Simulation summary

Calculations on ordered Ta0.5Nb0.5W2.5Mo0.5 in R3m, No. 160 (-0.8% isotropic strain within the (0001) plane) with SevenNet-l3i5 (machine-learned potential) yield an energy difference ΔE with respect to the unstrained lattice of 2.273 meV atom⁻¹ and a mean biaxial stress (tension positive) of -2.758 GPa.
With SevenNet-0+D3(BJ) (machine-learned potential), we obtain for SiO2 in P6322, No. 182 (+2.4% biaxial strain in (10-10), no Poisson relaxation) an energy difference ΔE with respect to the unstrained lattice of 10.29 meV atom⁻¹ and a mean biaxial stress (tension positive) of 4.281 GPa.
Calculations on ordered Mg0.5Zn0.5Te in P-4m2, No. 115 (+1% isotropic strain within the (001) plane) with DFT (PBEsol) yield an energy difference ΔE with respect to the unstrained lattice of 0.886 meV atom⁻¹ and a mean biaxial stress (tension positive) of 0.474 GPa.
With PET-OMat-S (machine-learned potential), we obtain for K2Sn2Se5 in C2/c (+2% biaxial strain in the (010) plane, other dimensions held) an energy difference ΔE with respect to the unstrained lattice of 4.152 meV atom⁻¹ and a mean biaxial stress (tension positive) of 0.992 GPa.
With DFT-LDA, we obtain for ordered LiCl0.5I0.5 in R-3m, No. 166 (-1.2% isotropic strain within the (10-10) plane) an energy difference ΔE with respect to the unstrained lattice of 1.302 meV atom⁻¹ and a mean biaxial stress (tension positive) of -0.770 GPa.
Calculations on InGaPSb in Pmm2 (+2.4% biaxial strain in the (100) plane) with DFT (PBE) yield an energy difference ΔE with respect to the unstrained lattice of 10.72 meV atom⁻¹ and a mean biaxial stress (tension positive) of 2.449 GPa.
Calculations on ordered Ge0.25Si0.75O2 in C2, No. 5 (-3% [001] uniaxial strain) with DFT-LDA yield an energy difference ΔE with respect to the unstrained lattice of 1.781 meV atom⁻¹ and a longitudinal stress in uniaxial tension (+) or compression (−) of -1.445 GPa.
Calculations on PbSnSeTe in P4/mmm, No. 123 (uniaxial ε_[100] = +3%, ε_⊥ = 0) with AM05 yield an energy difference ΔE with respect to the unstrained lattice of 6.609 meV atom⁻¹ and a longitudinal stress in uniaxial tension (+) or compression (−) of 2.309 GPa.
With DFT (PBEsol), we obtain for ordered In0.5Al0.5Sb in P3m1, No. 156 (-1% isotropic strain within the (0001) plane) an energy difference ΔE with respect to the unstrained lattice of 2.104 meV atom⁻¹ and a mean biaxial stress (tension positive) of -1.074 GPa.
With DFT (PBEsol), we obtain for Mg2SnSiN4 in I-4 (+3% biaxial strain in the (100) plane, other dimensions held) an energy difference ΔE with respect to the unstrained lattice of 21.28 meV atom⁻¹ and a mean biaxial stress (tension positive) of 8.943 GPa.
Calculations on TiMo3S4Se4 in Pmm2, No. 25 (+1% isotropic strain within the (010) plane) with r2SCAN+rVV10 yield an energy difference ΔE with respect to the unstrained lattice of 2.545 meV atom⁻¹ and a mean biaxial stress (tension positive) of 2.242 GPa.
With DFT (PBEsol), we obtain for rutile SnO2 (+2% isotropic strain within the (001) plane) an energy difference ΔE with respect to the unstrained lattice of 8.032 meV atom⁻¹ and a mean biaxial stress (tension positive) of 5.352 GPa.
With GFN1-xTB (tight binding), we obtain for ordered AlP0.5As0.5 in R3m, No. 160 (-1.2% isotropic strain within the (0001) plane) an energy difference ΔE with respect to the unstrained lattice of 2.941 meV atom⁻¹ and a mean biaxial stress (tension positive) of -1.861 GPa.
With rev-vdW-DF2, we obtain for ordered WS0.5SeTe0.5 in Cm, No. 8 (+3.6% shear, axes [001] and [010]) an energy difference ΔE with respect to the unstrained lattice of 6.280 meV atom⁻¹ and a τ_shear of 2.619 GPa.
With DFT (PBEsol), we obtain for 4H-SiC (-2% [11-20] uniaxial strain) an energy difference ΔE with respect to the unstrained lattice of 6.674 meV atom⁻¹ and a longitudinal stress in uniaxial tension (+) or compression (−) of -9.770 GPa.
Calculations on MgS in P63mc (-0.5% uniaxial strain along [1-100]) with MACE-MPA-0 (machine-learned potential) yield an energy difference ΔE with respect to the unstrained lattice of 0.098 meV atom⁻¹ and a longitudinal stress in uniaxial tension (+) or compression (−) of -0.269 GPa.
Calculations on w-BN in P63mc (+3% uniaxial strain along [0001]) with MACE-MPA-0+D3(BJ) (machine-learned potential) yield an energy difference ΔE with respect to the unstrained lattice of 14.82 meV atom⁻¹ and a longitudinal stress in uniaxial tension (+) or compression (−) of 26.35 GPa.
Calculations on cubic SrTiO3 (-4.5% isotropic strain within the (111) plane) with PET-MAD-S 1.6 (machine-learned potential) yield an energy difference ΔE with respect to the unstrained lattice of 60.06 meV atom⁻¹ and a mean biaxial stress (tension positive) of -19.11 GPa.
Calculations on Ga2AlN3 in R3 (+2.4% biaxial strain in the (0001) plane, other dimensions held) with PET-OMat-S (machine-learned potential) yield an energy difference ΔE with respect to the unstrained lattice of 17.66 meV atom⁻¹ and a mean biaxial stress (tension positive) of 9.792 GPa.
With DFT (PBE), we obtain for ordered LiTa0.5Nb0.5O3 in R-3, No. 148 (uniaxial ε_[11-20] = +3%, ε_⊥ = 0) an energy difference ΔE with respect to the unstrained lattice of 7.201 meV atom⁻¹ and a longitudinal stress in uniaxial tension (+) or compression (−) of 7.440 GPa.
With MACE-MPA-0+D3(BJ) (machine-learned potential), we obtain for WMoS4 in R3m (-1.5% uniaxial strain along [1-100]) an energy difference ΔE with respect to the unstrained lattice of 3.434 meV atom⁻¹ and a longitudinal stress in uniaxial tension (+) or compression (−) of -4.190 GPa.
Calculations on ZrGeTe in P4/nmm, No. 129 (+1.2% [001] uniaxial strain) with r2SCAN+rVV10 yield an energy difference ΔE with respect to the unstrained lattice of 0.450 meV atom⁻¹ and a longitudinal stress in uniaxial tension (+) or compression (−) of 0.486 GPa.
Calculations on In2GaN3 in Cm, No. 8 (-1.5% biaxial strain in (010), no Poisson relaxation) with PET-MAD-S 1.6 (machine-learned potential) yield an energy difference ΔE with respect to the unstrained lattice of 7.147 meV atom⁻¹ and a mean biaxial stress (tension positive) of -5.651 GPa.
Calculations on ordered Hf0.5Ti0.5Si2 in Amm2, No. 38 (-1% [001] uniaxial strain) with SevenNet-0 (machine-learned potential) yield an energy difference ΔE with respect to the unstrained lattice of 0.469 meV atom⁻¹ and a longitudinal stress in uniaxial tension (+) or compression (−) of -0.952 GPa.